Hf2MoO12P2 (space group #60) by r2SCAN → Hf 5d orbital occupancy per atom 1.7, occupied Hf 5d band center relative to the valence band maximum -3.66 eV, Mo 4d orbital occupancy per atom 3.4, occupied Mo 4d band center relative to the valence band maximum -4.18 eV, P 3p orbital occupancy per atom 1.0, occupied P 3p band center relative to the valence band maximum -4.93 eV
Al4ZnHf (space group #65) by r2SCAN → Re(ε) at 633 nm -2.5, imaginary part of the dielectric constant at a wavelength of 633 nm 44
Bi3O2(AsO4)2 (space group P-1) by r2SCAN → minimum arsenic–oxygen bond distance d_min 1.68 Å, minimum bismuth–oxygen bond distance d_min 2.15 Å
C11H13ON4Cl (space group #1) by r2SCAN+rVV10 → electron effective mass for density of states calculations 3.8 mₑ, effective density of states in the conduction band at room temperature 1.9e+20 cm^-3, energy separation to the next conduction band 0.62 eV, hole effective mass 4.4 mₑ, hole DOS mass mdh 6.6 mₑ, valence-band effective DOS at room temperature 4.3e+20 cm^-3
Zn4Au3Mn (space group #139) by r2SCAN → average volume per atom 15.4 Å3/atom
GaPdFeTi (space group #216) by r2SCAN → formation enthalpy -0.45 eV/atom
NbMo (space group Imma) by r2SCAN → formation enthalpy -0.12 eV/atom
Ba3RuC3N3 (space group #176) by r2SCAN → D(EF) 0.21 per eV per atom
TmHg3 (space group P63/mmc) by r2SCAN → Tm-5d N(EF) per eV per Tm atom 0.96, Hg-5d N(EF) per eV per Hg atom 0.020
ZnMnCl6 (space group P-31m) by r2SCAN+U+rVV10 → Zn 3d orbital occupancy per atom 10, occupied Zn 3d band center relative to the valence band maximum -5.21 eV, Mn 3d orbital occupancy per atom 5.0, occupied Mn 3d band center relative to the valence band maximum -4.01 eV, Cl 3p orbital occupancy per atom 5.4, occupied Cl 3p band center relative to the valence band maximum -1.88 eV
arsenopyrite-type FeAsSe by r2SCAN → stiffness coefficient c44 107 GPa, stiffness coefficient c55 92.6 GPa, stiffness coefficient c66 119 GPa, stiffness coefficient c15 10.3 GPa, stiffness coefficient c25 -13.2 GPa, stiffness coefficient c35 -28.8 GPa
Er2Cu2In (space group P4/mbm) by r2SCAN → interband part of Im ε(ω) at a photon energy of 0.5 eV 54, interband part of Im ε(ω) at a photon energy of 0.75 eV 30, interband part of Im ε(ω) at a photon energy of 1 eV 34, interband part of Im ε(ω) at a photon energy of 1.25 eV 29, interband part of Im ε(ω) at a photon energy of 1.5 eV 19, interband part of Im ε(ω) at a photon energy of 2 eV 16